When the O–O complex (O_i–O_i) in α-Al2O3 (global-minimum configuration found for each charge state) is calculated with HSE06 (remark: not checked against measurements), the lowest principal value of the elastic dipole (positive if it expands the crystal) (charge 0) is 25.1 eV, the middle principal value of the elastic dipole (positive if it expands the crystal) (charge 0) is 32.9 eV and the highest principal value of the elastic dipole (positive if it expands the crystal) (charge 0) is 61.2 eV. We ran r²SCAN+rVV10 on Be-substituted m-phase Hf0.5Zr0.5O2 (P21/c) with a Be cation fraction of 3.12% and a compensating O-vacancy fraction of 1.56% (in-plane lattice fixed to the polar phase's (001) plane at -2% biaxial strain, most stable orientation of this phase, one Zr16Hf15BeO63 special quasirandom structure) (remark: not checked against measurements) and found that its mean static permittivity (at fixed strain) is 17.5, its static permittivity normal to the film (at fixed strain, with its long axis along the film's normal and its twofold axis in the film's plane) is 15.5, its mean optical permittivity is 4.71, its lowest principal static permittivity (at fixed strain) is 15.2, its middle principal static permittivity (at fixed strain) is 18.5 and its highest principal static permittivity (at fixed strain) is 18.9. We ran PBE0-D3(BJ)//ωB97X-D3(BJ) on the gas-phase abstraction NbCl5 + CH3 → NbCl4 + CH3Cl (remark: the same calculation in ωB97M-V missed its lab check on transition metals' reaction enthalpies) and found that its reaction enthalpy at 298 K is -69.6 kJ/mol. When yttrium-doped TiO2 anatase with interstitial hydrogen (1 Y in place of Ti and 1 H_int in 16 formula units) (lowest arrangement found, stress-free, space group Pm, the ideal anatase cell's axes a ≤ b, single domain at 0 K and fixed strain) is calculated with LDA (remark: the same calculation in r2SCAN+rVV10 missed its lab check; the cell is polar, so this may be a frozen ferroelectric's response; its symmetry isn't settled), the permittivity between fields of ±1 MV/cm (along a) is 52.1, the polarization induced by 1 MV/cm (along a) is 4.53 μC/cm² and the energy density stored at 1 MV/cm (along a) is 2.12 J/cm³. When an F atom (in C4F6; bonded to C, and to Ta of the surface; one of 2 alike) of reacted octafluorocyclobutane (split into C4F6 (on Ta) and 2 × F (on Ta)) on TaN(100) (cubic, clean, distorted) (θ = 0.65 nm⁻²) is calculated with RPBE ΔSCF on r²SCAN+rVV10 geometries (remark: its lab check passed, but had no case like this; the thin slab distorts; the surface is metastable, as it has a lower form; the slab is probably too thin, so it may be 0.4 eV off; other products may be lower), the core-level F 1s binding energy (from the Fermi level, calibrated to one measured line) is 688.21 eV. We ran BEEF-vdW on rescaled rev-vdW-DF2 geometries on outward diffusion of H at the stepped Mo(321) surface (the most weakly bound atom of an adsorbed layer of 10.8 H atoms/nm² (6 per cell), with the others left on the surface, from its most stable site up to 2.15 Å deep to that on the surface) (remark: not checked against measurements; a lower route may have been missed) and found that its overall barrier (without zero-point energy) is 0.25 eV. We ran ωB97M(2)//PBE0-D3(BJ) on the gas-phase reaction SiH3(OEt) → SiH2 + EtOH (remark: not checked against measurements) and found that its activation enthalpy at 298 K (one step) is 320.0 kJ/mol. We ran rev-vdW-DF2 on the cyclic adsorbate cyclo[CCH2CH2CHCCHCH2CH] on an Ir(111) slab and found that its net Bader charge on the adsorbate is -0.40 e, its work function change on adsorption (one adsorbate per 1.03 nm²) is -1.17 eV and its highest harmonic wavenumber of the adsorbate is 2969 cm-1. When the gas-phase oxidative addition Pt(CH3)2(cod) + Si2H6 → Pt(SiH3)2(CH3)2(cod) (cod: 1,5-cyclooctadiene) is calculated with ωB97X-D3(BJ), the Hirshfeld charge on the Pt in the product is 0.38 e. When the gas-phase dissociation InMe2(OCH2CF3)⁺ → InMe(OCH2CF3) + CH3⁺ is calculated with ωB97M-V//ωB97X-D3(BJ) (remark: not checked against measurements), the dissociation energy at 0 K is 3.80 eV. When an isolated pair of neutral F and Xe atoms (lowest electronic state found, head-on collision, by centre-of-mass energy) is calculated with scalar-relativistic LDA (remark: not checked against measurements), the distance of closest approach (at 1000 eV) is 0.4903 Å and the distance of closest approach (at 3000 eV) is 0.3232 Å. When the reaction P-O + NH3 → P-NH2 + H-O of one molecule with one P-O bond in amorphous phosphosilicate with a 1:8 phosphorus-to-silicon atom ratio (represented by Si32P4O74) (one site chosen for a low-lying TS, d(P–O) = 1.59 Å, ∠P–O–P = 132°, 4 O on the attacked P, 2 P on the leaving O) is calculated with PBE0-D3(BJ) on r²SCAN+rVV10 geometries (remark: the glass is a bond-switching model), the calculated gap of the cell at Γ (before the molecule comes) is 7.79 eV, the calculated gap of the cell at Γ (with the molecule beside it, before it reacts) is 6.67 eV and the calculated gap of the cell at Γ (in the product) is 7.38 eV. When acetylacetone (enol) adsorbed on TiN (100), bare (surface cell area 1.16 nm²) is calculated with transition-state theory on optB88-vdW//r²SCAN+rVV10 (remark: not checked against measurements), the Arrhenius activation energy of molecular desorption (250 °C) is 1.88 eV, the log10 of the rate constant of molecular desorption in s⁻¹ (150 °C) is -2.6, the log10 of the rate constant of molecular desorption in s⁻¹ (250 °C) is 1.8, the log10 of the rate constant of molecular desorption in s⁻¹ (350 °C) is 4.7 and the log10 of the rate constant of molecular desorption in s⁻¹ (450 °C) is 6.7. When B-O bond breaking by aqueous NH3 etchant in a B(OH)2-OSi(OH)3 cluster model of BSG (borosilicate glass) (3 extra explicit H2O, [etchant] = 1 M, associative pathway) is calculated with r²SCAN-D4/SMD//B3LYP-D4 (remark: this method missed its lab check), the Gibbs energy barrier at 25 °C (largest rise from the reactants or any minimum reached first) is 88.4 kJ/mol and the log10 of the Eyring rate per bond in s⁻¹ (25 °C, 1 mol/L of etchant) is -2.7. When V_O near the SiO2/Si3N4 interface (interface 2, depth 5.2 Å into a-SiO2, 2 silicon neighbors) is calculated with HISS (remark: one site in one model; a metastable level in HSE06; the same calculation in HSE06 missed its lab check), the transition level above valence band of amorphous Si3N4 (+1/0) is 0.24 eV. When gaseous SiHFBrI (name: bromofluoroiodosilane) is calculated with ωB97X-D3(BJ), the Br-Si-I angle is 111 degrees, the F-Si-H angle is 109 degrees, the F-Si-I angle is 109 degrees and the H-Si-I angle is 111 degrees. When the cyclic adsorbate cyclo[CH2CH2CH2CH2CH2] on a Rh(211) slab is calculated with rev-vdW-DF2, the longest C-C bond length within the adsorbate is 1.54 Å. We ran ωB97M-V//ωB97X-D3(BJ) on the reactant complex of the gas-phase ligand exchange Al(CH3CH(CH3)O)(CH3)2 + SiH3N(CH3)2 → Al(CH3CH(CH3)O)(N(CH3)2)(CH3) + SiH3CH3 (singlet state) (remark: not checked against measurements) and found that its enthalpy at 298 K relative to the separated reactants is -109.0 kJ/mol. We ran LAK on r²SCAN geometries on an O atom (bonded to 2 In and 1 Ga at 1.91 to 2.10 Å) in a-In–Ga–Zn–O with cation ratio In:Ga:Zn = 2:2:1 (melt-quench model no. 7, without defects) (remark: such values missed their lab check; a learned potential made the glass) and found that its quadrupole coupling C_Q of ¹⁷O is 4.66 MHz. When copper interstitial in amorphous Si3N4 (defect charge +2, energetically preferred site of each cell, arithmetic mean over cells) is calculated with r2SCAN (remark: a learned potential made the glass; the guest binds to a flaw of the glass in some cells), the Bader charge of Cu is 0.88 e and the net spin moment is 1 μB. We ran rev-vdW-DF2 on V lattice-matched in-plane to an Ti(0001) substrate (remark: the same calculation in r2SCAN+rVV10 missed its lab check on wetting; the program warned about an electronic state; the slab's magnetism may be an artefact; a layer relaxed to another structure in this method) and found that its binding energy per atom of the first monolayer against free atoms (positive if bound) is 5.01 eV. We ran HSE06 on r²SCAN geometries on C substituting for Si at the Lomer dislocation in cubic Si [Fd-3m] (Burgers vector 1/2⟨110⟩, line along ⟨110⟩, glide plane (001), core structure: 5/7 ring, one defect per 15.4 Å of line) (remark: the same calculation in r2SCAN missed its lab check; the crystal between the cell's cores is strongly sheared) and found that its binding energy to the dislocation (positive if they attract, Fermi level 0.23 eV above the valence band) is 1.90 eV and its binding energy to the dislocation (positive if they attract, Fermi level 0.93 eV above the valence band) is 1.90 eV. We ran RPBE//rev-vdW-DF2 on SiH3(ads) on RuSi(110) (CsCl structure type), mixed Ru–Si termination (supercell area of 0.97 nm²) (remark: not checked against measurements; the surface itself rearranges) and found that its mean formation energy per adsorbate (7.2 per nm², against SiH4(g) and H2(g)) is -0.19 eV and its mean formation energy per adsorbate (8.2 per nm², against SiH4(g) and H2(g)) is 0.14 eV. When the mean line of the regular O atoms inside the amorphous Al2O3 in a stack of amorphous ZrO2 on amorphous Al2O3 is calculated with r²SCAN ΔSCF on HSE06 geometries (remark: one small model of the interface; includes this model's interface dipole), the core-level O 1s binding-energy shift (relative to the mean line inside the amorphous ZrO2) is 0.94 eV. When SiH2F2(ads) on NbSi2(10-12) with Si termination is calculated with r²SCAN+rVV10//rev-vdW-DF2 (remark: the same calculation in rev-vdW-DF2 missed its lab check on binding energies; some starts fell apart, so it may be short-lived), the harmonic free energy of adsorption at 10 Pa (200 °C) is 0.30 eV, the harmonic free energy of adsorption at 10 Pa (300 °C) is 0.56 eV and the harmonic free energy of adsorption at 10 Pa (400 °C) is 0.81 eV. We ran ωB97M-V//ωB97X-D3(BJ) on ion-pair production in the gas phase (e + SiF(OSiH3) → Si(OSiH3)⁺ + F⁻ + e) (remark: not checked against measurements) and found that its thermochemical threshold energy at 0 K is 9.34 eV. We ran scalar-relativistic r²SCAN on a free pair of neutral sodium and copper atoms (lowest-lying electronic state obtained) and found that its energy of the next electron configuration found above the lowest (0.6 Å apart) is 0.53 eV, its energy of the next electron configuration found above the lowest (0.7 Å apart) is 0.12 eV, its energy of the next electron configuration found above the lowest (0.8 Å apart) is 0.06 eV, its energy of the next electron configuration found above the lowest (0.9 Å apart) is 0.20 eV, its energy of the next electron configuration found above the lowest (1 Å apart) is 0.58 eV and its energy of the next electron configuration found above the lowest (1.1 Å apart) is 0.95 eV. We ran PBE0-D3(BJ)//ωB97X-D3(BJ) on the gas-phase dissociative ionization e⁻ + InEtCl → InCl + C2H5⁺ + 2 e⁻ (remark: not checked against measurements) and found that its thermochemical threshold energy at 0 K is 8.63 eV. When an ordered monolayer of the phosphonic acid C12H24F3O3P (R-PO(OH)2 → RPO3H* + ½ H2, R = 12,12,12-trifluorododecyl) on clean ruthenium (0001) surface is calculated with optB88-vdW on rev-vdW-DF2 geometries (remark: not checked against measurements; a small difference, which magnifies errors), the reaction energy per added molecule (on going from 3.17 to 3.97 per nm², negative if favourable) is -4.0 eV and the reaction energy per added molecule (on going from 3.97 to 4.54 per nm², negative if favourable) is -3.5 eV. When the gas-phase dissociative ionization e⁻ + Hf(NMe2) → Hf + NMe2⁺ + 2 e⁻ is calculated with PBE0-D3(BJ)//ωB97X-D3(BJ) (remark: not checked against measurements; an atom's spin-orbit lowering may be too small; a ground state's spin is unsure; the ion is taken intact, though it has a lower isomer), the thermochemical threshold energy at 0 K is 12.56 eV. When the reactant complex of the gas-phase reaction Ru(EtCp)(dmpd) + Si(OH)4 → Ru(OSi(OH)3)(dmpd) + EtCpH (singlet; second reactant: a molecular model of a silanol, in a model with no Si-H; surface modeled: silica; EtCpH: 1-ethylcyclopentadiene, dmpd: 2,4-dimethylpentadienyl) is calculated with ωB97X-D3(BJ), the Ru-C distance (bond that the reaction breaks) is 2.17 Å, the Ru-C Mayer bond order (bond that the reaction breaks) is 2.27, the H-O distance (bond that the reaction breaks) is 0.98 Å, the H-O Mayer bond order (bond that the reaction breaks) is 0.86, the Ru-O distance (bond that the reaction forms) is 3.53 Å and the Ru-O Mayer bond order (bond that the reaction forms) is 0.00. When an O atom (bonded to 1 In and 2 Ga at 1.80 to 2.21 Å) in a-In–Ga–Zn–O with cation ratio In:Ga:Zn = 1:3:2 (melt-quench model no. 2, without defects) is calculated with HSE06 on r²SCAN geometries (remark: such values missed their lab check; a learned potential made the glass), the quadrupole coupling C_Q of ¹⁷O is 5.75 MHz.